First-principles data

Task: estimate the r2SCAN result for Ca3Ga2N8Zn6 (space group P3m1, no. 156).
Answer: magnetic moment per atom 0.00 μB per atom

Q: What does r2SCAN give for GaTaO4 (gallium tantalate) (space group P2_12_12, no. 18)?
A: The magnetic moment per atom is 0.00 μB per atom.

Q: What does PBE give for BrMnS2Sb (space group C2/m, no. 12)?
A: The magnetic moment per atom is 0.00 μB per atom.

Q: What does r2SCAN+U give for Gd2Ti2O7 (gadolinium titanate) (space group Fd-3m, no. 227)?
A: The magnetic moment per atom is 0.00 μB per atom.

Task: estimate the r2SCAN result for Cs2F7Pa (space group C2/c, no. 15).
Answer: magnetic moment per atom 0.00 μB per atom

Q: What does r2SCAN+rVV10 give for ZrNI (zirconium nitride iodide) (space group P2_1/c, no. 14)?
A: The magnetic moment per atom is 0.00 μB per atom.

Q: What does HSE06+D3 give for BiSeI (bismuth selenoiodide) (space group P6_3mc, no. 186)?
A: The magnetic moment per atom is 0.00 μB per atom.

Task: estimate the r2SCAN+rVV10 result for Cs2BeCrCl6 (space group P21/m).
Answer: magnetic moment per atom 0.00 μB per atom

Task: estimate the r2SCAN+U result for CaCs2F14FeHf2 (space group Amm2, no. 38) (remark: the magnetic order is undecided).
Answer: magnetic moment per atom 0.20 μB per atom

Task: estimate the r2SCAN+U result for CrMnNaO4 (space group Imma, no. 74).
Answer: magnetic moment per atom 0.86 μB per atom

Task: estimate the rev-vdW-DF2 result for I6SbSc3 (space group Cm, no. 8).
Answer: magnetic moment per atom 0.00 μB per atom

Q: What does r2SCAN give for Mn3NiZnB4 (space group Imm2)?
A: The magnetic moment per atom is 0.83 μB per atom.

Q: What does r2SCAN give for SbSr2 (space group I4/mmm, no. 139)?
A: The magnetic moment per atom is 0.00 μB per atom.

Q: What does r2SCAN+rVV10 give for CaTe6ThY2 (space group P2_1/m, no. 11)?
A: The magnetic moment per atom is 0.00 μB per atom.

Q: What does HSE06+D3 give for AsO2Tl (space group C2/c, no. 15)?
A: The magnetic moment per atom is 0.00 μB per atom.

Q: What does PBE give for CaCu2LaO4 (space group I-42m, no. 121)?
A: The magnetic moment per atom is 0.00 μB per atom.

Q: What does r2SCAN give for K2AgInF6 (space group Fm-3m)?
A: The magnetic moment per atom is 0.00 μB per atom.

Q: What does r2SCAN give for orthorhombic nickel germanide (space group Pnma, no. 62)?
A: The magnetic moment per atom is 0.00 μB per atom.

Task: estimate the r2SCAN result for AsO2Y2 (space group P-3m1, no. 164).
Answer: magnetic moment per atom 0.00 μB per atom

Q: What does r2SCAN give for UO3 (uranium trioxide) (space group P6_322, no. 182)?
A: The magnetic moment per atom is 0.00 μB per atom.

Task: estimate the r2SCAN result for As4MoTi4 (space group I4/m, no. 87).
Answer: magnetic moment per atom 0.00 μB per atom

Task: estimate the r2SCAN result for AgF6HgRb2 (space group I4/m, no. 87).
Answer: magnetic moment per atom 0.00 μB per atom

Task: estimate the r2SCANh result for SrZnOS (strontium zinc oxysulfide) (space group P6_3mc, no. 186).
Answer: magnetic moment per atom 0.00 μB per atom

Q: What does r2SCAN+rVV10 give for AuBrCs2O (space group C222_1, no. 20)?
A: The magnetic moment per atom is 0.00 μB per atom.